Computed values

BaCoIn$_4$ (Pmma); r²SCAN; zz component of the Ba electric-field-gradient tensor in its principal axis system: -5.16 ×10²¹ V/m²; η$_Q$(Ba): 0.48; absolute value of eQV_zz/h at the barium nucleus: 29.4 MHz; highest ν$_{NQR}$(Ba): 15.3 MHz; zz component of the Co electric-field-gradient tensor in its principal axis system: 1.60 ×10²¹ V/m²; η$_Q$(Co): 0.74
GdAtCl2 (C2/m); r²SCAN+rVV10; zz component of the Gd electric-field-gradient tensor in its principal axis system: -4.81 ×10²¹ V/m²; η$_Q$(Gd): 0.04; absolute value of eQV_zz/h at the gadolinium nucleus: 148 MHz; highest ν$_{NQR}$(Gd): 73.8 MHz; zz component of the At electric-field-gradient tensor in its principal axis system: -28.9 ×10²¹ V/m²; η$_Q$(At): 0.24
Hf$_2$Ru$_5$GaSi$_2$ (P4/mbm); r²SCAN; zz component of the Hf electric-field-gradient tensor in its principal axis system: 11.4 ×10²¹ V/m²; η$_Q$(Hf): 0.98; absolute value of eQV_zz/h at the hafnium nucleus: 932 MHz; highest ν$_{NQR}$(Hf): 179 MHz; zz component of the Ga electric-field-gradient tensor in its principal axis system: 3.56 ×10²¹ V/m²; η$_Q$(Ga): 0.00
Ta$_4$C$_2$PS (P$\bar{6}$m2); r²SCAN; zz component of the C electric-field-gradient tensor in its principal axis system: 0.37 ×10²¹ V/m²; η$_Q$(C): 0.00; zz component of the P electric-field-gradient tensor in its principal axis system: -0.09 ×10²¹ V/m²; η$_Q$(P): 0.00; zz component of the S electric-field-gradient tensor in its principal axis system: 4.33 ×10²¹ V/m²; η$_Q$(S): 0.00